formula; symmetry; functional; result
GaAl2Ge; R3m; r2SCAN meta-GGA; "germanium 4s occupation number per atom 1.4; DOS-weighted average of E − EF over occupied Ge 4s states -8.41 eV; germanium 4p occupation number per atom 2.8; DOS-weighted average of E − EF over occupied Ge 4p states -3.54 eV"
Mg4In3Bi4; Immm, orthorhombic; r2SCAN+rVV10; E_f -0.12 eV per atom
NbPd6Pt2; C2/m, monoclinic; r2SCAN meta-GGA; "closest Pd–Pt contact distance 2.73 angstrom; closest Nb–Pd contact distance 2.74 angstrom; minimum Pd–Pd interatomic distance 2.76 angstrom"
Mg3Rh4Si; R-3m; r2SCAN meta-GGA; "closest Rh–Si contact distance 2.47 angstrom; closest Mg–Rh contact distance 2.56 angstrom"
KBaAsS3; P21/c, monoclinic; r2SCAN+rVV10 shifted to the HSE06 gap; "absorption threshold for vertical transitions at α = 1 μm⁻¹ 3.12 eV; calculated absorption onset relative to the band gap 0.13 eV; absorption threshold for vertical transitions at α = 10 μm⁻¹ 3.84 eV; direct optical absorption coefficient α at λ = 589 nm 0.00 per μm; ideal solar cell efficiency η (thickness L = 0.5 μm, direct absorption) 3.3 %"
KAgPuTe3; Cmcm, orthorhombic; r2SCAN+rVV10; "mean atoms-in-molecules (AIM) basin volume for K 22.2 Å3; mean atoms-in-molecules (AIM) basin volume for Ag 22.6 Å3; mean atoms-in-molecules (AIM) basin volume for Pu 21.8 Å3; mean atoms-in-molecules (AIM) basin volume for Te 42.7 Å3"
La2CrO2Se2; P-1, triclinic; r2SCAN meta-GGA; "Vzz(Se) -4.70 ×10²¹ V/m²; ηQ(Se) 0.77"
Sc5HfIn3; P63/mcm; r2SCAN meta-GGA; volume 22.7 Å³/atom